DFT results

gas-phase dissociative ionization e⁻ + GeCp(OH) → Ge(OH) + Cp⁺ + 2 e⁻ | ωB97M-V//ωB97X-D3(BJ) (remark: not checked against measurements) | thermochemical threshold at 0 K: 11.09 eV
the gas-phase dissociative electron attachment e⁻ + EtOH → C2H5 + OH⁻, parent molecule: ethanol | r2SCAN-D4//ωB97X-D3(BJ) (remark: not checked against measurements) | thermochemical threshold at 0 K: 2.06 eV
gas-phase dissociative electron attachment e⁻ + EtSH → C2H5⁻ + SH, parent molecule: ethanethiol | CCSD(T)//ωB97X-D3(BJ) (remark: not checked against measurements) | thermochemical threshold at 0 K: 3.32 eV
the gas-phase dissociative electron attachment e⁻ + Ru(O)H → RuO⁻ + H | ωB97M-V//ωB97X-D3(BJ) (remark: not checked against measurements) | thermochemical threshold at 0 K: 1.47 eV
gas-phase dissociative electron attachment e⁻ + InMe2(NHMe) → InMe2⁻ + NHMe | PBE0-D3(BJ)//ωB97X-D3(BJ) (remark: not checked against measurements) | thermochemical threshold at 0 K: 1.63 eV
formation of the WCl4⁺/Br⁻ ion pair in electron collisions with free WCl4Br molecules | B2GP-PLYP-D3(BJ)//ωB97X-D3(BJ) (remark: not checked against measurements) | thermochemical threshold at 0 K: 7.07 eV
the gas-phase ion-pair formation e⁻ + MeNHNH2 → NHMe⁺ (rearranged) + NH2⁻ + e⁻, parent molecule: methylhydrazine | r2SCAN-D4//ωB97X-D3(BJ) (remark: not checked against measurements) | thermochemical threshold at 0 K: 8.03 eV
gas-phase dissociative electron attachment e⁻ + GaMe3(OH2) → GaMe3⁻ + H2O | ωB97M-V//ωB97X-D3(BJ) (remark: not checked against measurements) | thermochemical threshold at 0 K: 0.58 eV
gas-phase dissociative ionization e⁻ + Et2S2 → CH3CH2SSCH2CH2 + H⁺ + 2 e⁻, parent molecule: diethyl disulfide | PBE0-D3(BJ)//ωB97X-D3(BJ) (remark: not checked against measurements) | thermochemical threshold at 0 K: 17.74 eV
the gas-phase dissociative ionization e⁻ + HfI(NMe2)3 → HfI(NMe2)2⁺ + NMe2 + 2 e⁻ | ωB97M-V//ωB97X-D3(BJ) (remark: not checked against measurements) | thermochemical threshold at 0 K: 10.24 eV
MoClBr3⁺ + Br + 2e⁻ channel in electron ionization of gaseous MoClBr4 | PBE0-D3(BJ)//ωB97X-D3(BJ) (remark: not checked against measurements) | thermochemical threshold at 0 K: 9.75 eV
the gas-phase dissociative ionization e⁻ + CF3COOH → CF3 + HOCO⁺ + 2 e⁻, parent molecule: trifluoroacetic acid | B2GP-PLYP-D3(BJ)//ωB97X-D3(BJ) (remark: this method's mean absolute error is over its lab check's limit) | thermochemical threshold at 0 K: 11.73 eV
gas-phase dissociative ionization e⁻ + MeCpH → MeCp⁺ + H + 2 e⁻, parent molecule: 1-methylcyclopentadiene | B2GP-PLYP-D3(BJ)//ωB97X-D3(BJ) (remark: this method's mean absolute error is over its lab check's limit; a ground state's spin is unsure) | thermochemical threshold at 0 K: 11.23 eV
dissociative attachment process e + SnCl(OH)2 → Cl + Sn(OH)2⁻ in the gas phase | B2GP-PLYP-D3(BJ)//ωB97X-D3(BJ) (remark: not checked against measurements) | thermochemical threshold at 0 K: 1.23 eV
the gas-phase dissociative electron attachment e⁻ + InH3(CO) → InH2(CO) + H⁻ | ωB97M-V//ωB97X-D3(BJ) (remark: not checked against measurements) | thermochemical threshold at 0 K: 2.34 eV
dissociative electron attachment to gas-phase HfF3(OH) producing HfF3⁻ and OH | r2SCAN-D4//ωB97X-D3(BJ) (remark: not checked against measurements) | thermochemical threshold at 0 K: 4.64 eV